Simulation summary

zirconium copper nitride (Zr3CuN) (Cmcm, no. 63) was studied in PET-OMAD-S (machine-learned potential), where its energy of formation equals -0.9 eV per atom.